Simulation summary

Calculations on Ba₃MgGe₂O₈ (No. 147) with r2SCAN yield an elastic tensor component C11 of 171 GPa, an elastic tensor component C12 of 62.7 GPa, an elastic tensor component C13 of 37.8 GPa, an elastic tensor component C33 of 203 GPa, an elastic tensor component C44 of 38.9 GPa and an elastic tensor component C14 of 0.9 GPa.
With r2SCAN, we obtain for MnFeAlS4 (P4122) an elastic tensor component C11 of 137 GPa, an elastic tensor component C12 of 40.5 GPa, an elastic tensor component C13 of 65.8 GPa, an elastic tensor component C33 of 112 GPa, an elastic tensor component C44 of 47.9 GPa and an elastic tensor component C66 of 22.9 GPa.
With r2SCAN+rVV10, we obtain for C₅H₆N₂S (No. 15) an elastic tensor component C46 of -3.6 GPa.
With r2SCAN+U, we obtain for CaMoF5 (C2/c) an elastic tensor component C11 of 171 GPa, an elastic tensor component C12 of 14.8 GPa, an elastic tensor component C13 of 56.2 GPa, an elastic tensor component C22 of 146 GPa, an elastic tensor component C23 of 51.4 GPa and an elastic tensor component C33 of 111 GPa.
With r2SCAN, we obtain for MgAg₂Au₃ (No. 65) an elastic tensor component C11 of 142 GPa, an elastic tensor component C12 of 92.7 GPa, an elastic tensor component C13 of 110 GPa, an elastic tensor component C22 of 143 GPa, an elastic tensor component C23 of 110 GPa and an elastic tensor component C33 of 142 GPa.
With r2SCAN, we obtain for TiIrSn (No. 8) an elastic tensor component C44 of 66.3 GPa, an elastic tensor component C55 of 63.8 GPa, an elastic tensor component C66 of 62.8 GPa, an elastic tensor component C15 of 30.2 GPa, an elastic tensor component C25 of 8.0 GPa and an elastic tensor component C35 of 14.2 GPa.
Calculations on La₃Cu₄ (No. 63) with r2SCAN yield an elastic tensor component C44 of 9.7 GPa, an elastic tensor component C55 of 21.1 GPa and an elastic tensor component C66 of 8.0 GPa.
Calculations on La2Zr3Si4 (P21/c) with r2SCAN yield an elastic tensor component C11 of 182 GPa, an elastic tensor component C12 of 68.2 GPa, an elastic tensor component C13 of 57.1 GPa, an elastic tensor component C22 of 177 GPa, an elastic tensor component C23 of 57.2 GPa and an elastic tensor component C33 of 192 GPa.
Calculations on CaAg6Al6 (Immm) with r2SCAN yield an elastic tensor component C44 of 32.8 GPa, an elastic tensor component C55 of 36.0 GPa and an elastic tensor component C66 of 35.7 GPa.
With r2SCAN+rVV10, we obtain for La₄AuTe₂Se (No. 10) an elastic tensor component C44 of 37.1 GPa, an elastic tensor component C55 of 40.6 GPa, an elastic tensor component C66 of 27.0 GPa, an elastic tensor component C15 of -16.7 GPa, an elastic tensor component C25 of 20.3 GPa and an elastic tensor component C35 of 0.6 GPa.
With r2SCAN, we obtain for La₄NS₃ (No. 65) an elastic tensor component C44 of 35.1 GPa, an elastic tensor component C55 of 83.6 GPa and an elastic tensor component C66 of 34.1 GPa.
With r2SCAN+rVV10, we obtain for Sr₃OTe₂ (No. 15) an elastic tensor component C11 of 63.2 GPa, an elastic tensor component C12 of 18.3 GPa, an elastic tensor component C13 of 23.4 GPa, an elastic tensor component C22 of 73.8 GPa, an elastic tensor component C23 of 28.8 GPa and an elastic tensor component C33 of 80.2 GPa.
Calculations on Tl₂SnS₃ (No. 12) with r2SCAN+rVV10 yield an elastic tensor component C11 of 38.5 GPa, an elastic tensor component C12 of 24.4 GPa, an elastic tensor component C13 of 16.9 GPa, an elastic tensor component C22 of 71.5 GPa, an elastic tensor component C23 of 14.7 GPa and an elastic tensor component C33 of 52.9 GPa.
With r2SCAN, we obtain for K₂BiMoO₄(PO₄) (No. 73) an elastic tensor component C11 of 109 GPa, an elastic tensor component C12 of 38.0 GPa, an elastic tensor component C13 of 22.5 GPa, an elastic tensor component C22 of 117 GPa, an elastic tensor component C23 of 26.4 GPa and an elastic tensor component C33 of 86.2 GPa.
With r2SCAN, we obtain for Ti₂NbZn (No. 139) an elastic tensor component C11 of 169 GPa, an elastic tensor component C12 of 130 GPa, an elastic tensor component C13 of 88.0 GPa, an elastic tensor component C33 of 179 GPa, an elastic tensor component C44 of 59.2 GPa and an elastic tensor component C66 of 109 GPa.
With r2SCAN, we obtain for Co2Ni2Ir (C2/m) an elastic tensor component C44 of 146 GPa, an elastic tensor component C55 of 89.0 GPa, an elastic tensor component C66 of 131 GPa, an elastic tensor component C15 of 51.4 GPa, an elastic tensor component C25 of 4.1 GPa and an elastic tensor component C35 of -52.9 GPa.
Calculations on Zr3Ni2Si4 (C2/m) with r2SCAN yield an elastic tensor component C11 of 256 GPa, an elastic tensor component C12 of 122 GPa, an elastic tensor component C13 of 103 GPa, an elastic tensor component C22 of 302 GPa, an elastic tensor component C23 of 108 GPa and an elastic tensor component C33 of 279 GPa.
Calculations on KTi2Cl6 (C2/m) with r2SCAN+U+rVV10 yield an elastic tensor component C46 of 4.5 GPa.
Calculations on Ta₅W (No. 12) with r2SCAN yield an elastic tensor component C44 of 69.9 GPa, an elastic tensor component C55 of 74.2 GPa, an elastic tensor component C66 of 74.3 GPa, an elastic tensor component C15 of -4.3 GPa, an elastic tensor component C25 of 5.5 GPa and an elastic tensor component C35 of -0.1 GPa.
Calculations on InSeF (No. 12) with r2SCAN+rVV10 yield an elastic tensor component C44 of 13.3 GPa, an elastic tensor component C55 of 22.5 GPa, an elastic tensor component C66 of 3.9 GPa, an elastic tensor component C15 of -14.9 GPa, an elastic tensor component C25 of -8.6 GPa and an elastic tensor component C35 of -18.1 GPa.
With r2SCAN+rVV10, we obtain for C₂H₂KN₅O₂ (No. 14) an elastic tensor component C46 of -0.5 GPa.
Calculations on Y₂MnB₁₀ (No. 55) with r2SCAN yield an elastic tensor component C44 of 72.0 GPa, an elastic tensor component C55 of 71.8 GPa and an elastic tensor component C66 of 198 GPa.
Calculations on CaAl₂I₈ (No. 12) with r2SCAN+rVV10 yield an elastic tensor component C44 of 4.6 GPa, an elastic tensor component C55 of 6.3 GPa, an elastic tensor component C66 of 4.3 GPa, an elastic tensor component C15 of -1.8 GPa, an elastic tensor component C25 of 0.5 GPa and an elastic tensor component C35 of 1.2 GPa.
With r2SCAN, we obtain for ScRuGa3 (Pm-3m) an elastic tensor component C11 of 179 GPa, an elastic tensor component C12 of 107 GPa and an elastic tensor component C44 of 93.6 GPa.